DFT results

[PBE] Li2MoO4 (space group R-3): theoretical electronic band gap = 4.4 eV
[PBE0] β-FeSi₂: theoretical electronic band gap = 2.3 eV; vs expt.: band gap = 0.87 eV (β, orthorhombic, 298 K, direct)
[r²SCANh] orthorhombic Lu₇CsS₁₁ (space group Cmce), on the r2SCAN+rVV10 structure: theoretical electronic band gap = 2.8 eV
[SCAN] cubic ZrO2 (space group Fm-3m): theoretical electronic band gap = 3.9 eV; vs expt.: band gap = 5.8 eV (cubic fluorite, indirect)